| compound | space group | case | measured | theory | remark | energy of formation [eV/atom] |
|---|---|---|---|---|---|---|
| Ag$_2$GeS$_3$ | Cc | - | Ag2GeS3 (Cmc21): formation enthalpy = -198 kJ/mol (298 K, EMF) | rev-vdW-DF2 | doubtful: it includes the strain energy of another functional's geometry | -0.32 |
| Rh$_3$InGaS$_2$ | R$\bar{3}$m | - | - | PET-OMat-S (machine-learned potential) | - | -0.52 |
| Ba$_2$YInAg$_2$S$_2$Se$_4$ | C2/m | - | - | optB88-vdW | doubtful: it includes the strain energy of another functional's geometry | -1.36 |
| orthorhombic AgGaS$_2$ | - | - | AgGaS2 (I-42d): formation enthalpy = -302.8 kJ/mol (298 K, EMF) | r²SCAN | - | -0.65 |
| GaAlB$_2$P$_4$ | Cm | - | - | PET-OMat-S (machine-learned potential) | - | -0.29 |
| Hf$_2$RuRh | Fm$\bar{3}$m | - | - | HSE | doubtful: it includes the strain energy of another functional's geometry | -0.96 |
| InGaSe$_3$ | Cc | - | - | r²SCAN | - | -0.69 |
| Co4Pt5Ni | P4/mmm | - | - | MACE-MPA-0 (machine-learned potential) | - | -0.09 |
| KBaBi | P63/mmc | - | - | PET-MAD-S 1.6 (machine-learned potential) | - | -0.96 |
| La4Pd3PtGe4N4 | I-42m | - | - | PET-OMat-S (machine-learned potential) | - | -0.97 |
| CoPtNi3 | I4mm | - | - | HSE | doubtful: it includes the strain energy of another functional's geometry | -0.10 |
| ZrSn$_2$Se$_6$ | P$\bar{3}$1c | - | - | r2SCAN+rVV10 | doubtful: it includes the strain energy of another functional's geometry | -0.74 |
| Sn5Te6 | C2/m | - | - | r²SCAN | - | -0.23 |
| NbSiSe | P4/nmm | - | - | r²SCAN | doubtful: it includes the strain energy of another functional's geometry | -0.75 |
| Mn$_3$Si$_4$ | I4/mmm | - | - | HSE | doubtful: it includes the strain energy of another functional's geometry | 0.30 |
| Fe$_6$Cr$_2$MoMn$_3$ | Immm | - | - | AM05 | doubtful: it includes the strain energy of another functional's geometry | 0.09 |
| ordered Ta$_5$Ge$_{2.5}$Si$_{0.5}$ | I422 | - | - | WC | doubtful: it includes the strain energy of another functional's geometry | -0.44 |
| HfNbSn$_2$S$_8$ | Pm | nanosheet, 1-layer-thick film | - | r2SCAN+D3(BJ) | - | -0.96 |
| Mn$_6$FeCo$_5$ | Immm | - | - | GGA-PBEsol | - | 0.04 |
| CaPt2In | P63/mmc | - | - | r2SCAN+SOC | - | -0.77 |
| ZrCo$_2$P$_2$ | P$\bar{3}$m1 | - | - | SevenNet-l3i5 (machine-learned potential) | - | -0.98 |
| K$_2$Li$_4$LuScSb$_4$ | C2/m | - | - | GGA-PBEsol | - | -0.71 |
| chalcopyrite CuBSe$_2$ | I$\bar{4}$2d | - | - | LDA | doubtful: it includes the strain energy of another functional's geometry | -0.12 |
| Ta$_7$V$_6$ | R$\bar{3}$m | - | - | GGA-PBEsol | - | -0.04 |
| Ta5AlSi2 | I4/mcm | - | - | r²SCAN | - | -0.58 |
| Sc$_3$Au$_2$Cu | P4/mmm | - | - | GGA-PBEsol | - | -0.64 |
| K$_2$HSBr | P2$_1$/m | - | - | PBEsol+D3(BJ) | doubtful: it includes the strain energy of another functional's geometry | -1.32 |
| Cs$_3$Ag$_3$P$_2$ | R$\bar{3}$m | - | - | PET-OMat-S+D3(BJ) (machine-learned potential) | - | -0.29 |
| LaRu$_2$GeSi | I4mm | - | - | r²SCAN | - | -0.85 |
| Zr$_3$Zn$_2$O | P4$_1$32 | - | - | MACE-MPA-0 (machine-learned potential) | - | -1.03 |
| CdZn$_2$Te$_3$ | Cmc2$_1$ | - | - | r2SCAN+SOC | doubtful: it includes the strain energy of another functional's geometry | -0.55 |
| HfZrS$_3$ | C2/m | - | - | MACE-MPA-0 (machine-learned potential) | - | -1.57 |